Simulation summary

Sn5SSe2Te2 [R3m] was studied in DFT (r2SCAN) (remark: doubtful: the gap is so narrow that the bands may be inverted), where its electron band mass equals 0.16 m_0.